Computed values

cubic K₂MgZnF₆ (Fm3̄m, cubic)
functional: GGA-PBEsol
mean electron effective mass: 0.51 electron masses

tetragonal HfIrAgSn (I4̄m2, tetragonal)
functional: r2SCAN meta-GGA
remark: doubtful: the gap is so narrow that the bands may be inverted
mean electron effective mass: 1.88 electron masses

monoclinic Ba₂AgAuO₄ (C2/m, monoclinic)
functional: GGA-PBEsol
mean electron effective mass: 0.62 electron masses

monoclinic Cs₂SrZn₂S₄ (C2/m, monoclinic)
functional: GGA-PBEsol
mean electron effective mass: 0.28 electron masses

trigonal NaPdO₆Br (P312, trigonal)
functional: GGA-PBEsol
mean electron effective mass: 1.32 electron masses

trigonal NaIrTe₂ (P3̄m1, trigonal)
functional: HSE06 hybrid DFT
mean electron effective mass: 0.26 electron masses

orthorhombic Al₂In₂PAsSb₂ (Fmm2, orthorhombic)
functional: DFT-LDA
remark: doubtful: the gap is so narrow that the bands may be inverted
mean electron effective mass: 0.13 electron masses

orthorhombic CaInCl₃ (Cmcm, orthorhombic)
functional: DFT-LDA
mean electron effective mass: 0.48 electron masses